First-principles data

TaTi3Si2Ge2 (Pmmm), -4.5% biaxial strain in the (100) plane, other dimensions held / PBE (remark: doubtful: the average over energy may be far from the value at the Fermi level itself, and can even change the other way) / D(E) averaged from about 0.2 eV below to about 0.2 eV above EF: 0.571 states/eV per atom
WVS4 (P-6m2), +3% shear strain between [0001] and [11-20] / PBEsol / D(E) averaged from about 0.2 eV below to about 0.2 eV above EF: 0.417 states/eV per atom / spin polarization near EF: -22.84 % / largest on-site spin moment: 0.420 Bohr magnetons
tetragonal AgIn₃ (I4/mmm), -2% (001) biaxial strain / LDA / D(E) averaged from about 0.2 eV below to about 0.2 eV above EF: 0.420 states/eV per atom / average vF: 12.51 10⁵ m/s / strain energy per atom: 5.683 meV atom⁻¹ / average in-plane normal stress (+ tensile, − compressive): -1.501 GPa
bcc Rb / PW91 / D(E) averaged from about 0.2 eV below to about 0.2 eV above EF: 0.906 states/eV per atom / average vF: 7.287 10⁵ m/s
hexagonal WReSe₄ (P6̄m2) / r2SCAN / D(E) averaged from about 0.2 eV below to about 0.2 eV above EF: 0.366 states/eV per atom / spin polarization near EF: 75.37 % / largest on-site spin moment: 0.886 Bohr magnetons
cubic AlCNi₃ (Pm3̄m), +4.5% [110] uniaxial strain / SCAN / D(E) averaged from about 0.2 eV below to about 0.2 eV above EF: 0.403 states/eV per atom
HfSeTe (P-6m2), -1.5% biaxial strain in the (0001) plane, other dimensions held / LDA / D(E) averaged from about 0.2 eV below to about 0.2 eV above EF: 0.392 states/eV per atom / strain energy per atom: 4.564 meV atom⁻¹ / average in-plane normal stress (+ tensile, − compressive): -2.051 GPa
monoclinic Pt₂CuAl₅ (Pm), +3% (010) biaxial strain, out-of-plane dimension fixed / PBEsol / D(E) averaged from about 0.2 eV below to about 0.2 eV above EF: 0.307 states/eV per atom / strain energy per atom: 22.96 meV atom⁻¹ / average in-plane normal stress (+ tensile, − compressive): 7.861 GPa